Simulation summary

Crystal, Space group, System, Theory, Remark, Result
hydroxyl-terminated monoclinic HfO2(-111) with 2.3 terminal and 2.3 bridged OH per nm², -, "band of the Si-O stretch of O bonded to Hf and Si (one mode per cell) at the reacting site after the step O-H* + SiMe2(NMe2)2 → O-SiMe2(NMe2)* + HNMe2, 1.3 nm² cell", r²SCAN+rVV10, such values missed their lab check in r2SCAN+rVV10; the product may have lower forms, harmonic wavenumber 955 cm-1; harmonic wavenumber with D in place of H 941 cm-1
Si, -, "oxygen at a substitutional site, charge -1, C2v symmetry, local vibrational mode: the highest of 2, an asymmetric Si-O-Si stretch", RPBE at r²SCAN's lattice, -, "harmonic wavenumber (64-site cell, one k-point) 828 cm-1"
"SiO2(101) (α-cristobalite, 4.9 single silanols/nm²)", -, "band of the Si-O stretch of O bonded to Ga and Si (one mode per cell) at the reacting site after the step O-H* + GaMe3 → O-GaMe2* + CH4, 1.6 nm² cell", rev-vdW-DF2, such values missed their lab check in r2SCAN+rVV10; the product may have lower forms, harmonic wavenumber 977 cm-1
"Ge(100)-(2×1), with one H on each dimer atom", -, "band of the symmetric C-H stretch of CH3 bonded to N (the lower in wavenumber of 2 such; 2 modes per cell) at the reacting site after the step Ge-H* + Hf(NEtMe)4 → Ge-Hf(NEtMe)3* + HNEtMe, 1.3 nm² cell", DFT (PBEsol), the product may have lower forms, harmonic wavenumber (intensity-weighted mean) 2825 cm-1
β-phase Si3N4 (0001) surface with areal densities of 6.0 NH2/nm² and 6.0 NH/nm², -, "band of the N-H stretch of hydrogen-bonded NH2 bonded to two Si (the lower in wavenumber of 2 such; one mode per cell) at the reacting site before the step N-MoCl4* + NH3 → N-MoCl3(NH2)* + HCl (earlier: MoCl5 binds at N-H and loses Cl as HCl; one surface proton had also moved), 1.5 nm² cell", rev-vdW-DF2, such values missed their lab check in r2SCAN+rVV10, harmonic wavenumber 2759 cm-1
GaN (gallium nitride), -, "interstitial hydrogen next to an aluminum-on-gallium substitution, charge +1, Cs symmetry, local vibrational mode: the 3rd highest of 6, in a phonon gap", RPBE at r²SCAN's lattice, "its lab check passed, but had no case like this", harmonic wavenumber 501 cm-1
α-Al2O3, R-3c, "C on Al's site next to Ga on Al's site, charge +1, C1 symmetry, local vibrational mode: the 2nd highest of 3", HSE06 at r²SCAN's lattice, "its lab check passed, but had no case like this", harmonic wavenumber 1438 cm-1
gaseous SiClBr⁻, -, "doublet, anion of: bromochlorosilylene", ωB97X-D3(BJ), -, harmonic wavenumber (mode 1 of 3 in ascending order) 131 cm-1; harmonic wavenumber (mode 2 of 3 in ascending order) 316 cm-1; harmonic wavenumber (mode 3 of 3 in ascending order) 406 cm-1
Si2N2O, "Cmc2_1, #36", "interstitial hydrogen next to an oxygen vacancy defect, charge -2, C1 symmetry, local vibrational mode: the only one, mainly a stretch of Si-H", DFT (r2SCAN), -, harmonic wavenumber 1823 cm-1; harmonic wavenumber (D in place of the defect's H) 1307 cm-1; harmonic wavenumber (³⁰Si in place of ²⁸Si at a Si 1.56 Å from the defect's H) 1822 cm-1